DFT results

rhombohedral Ga₃Pt₃Sc in R3̄, No. 148
functional: r2SCAN
D(E) averaged from about 0.4 eV below to about 0.4 eV above EF: 0.267 states/eV per atom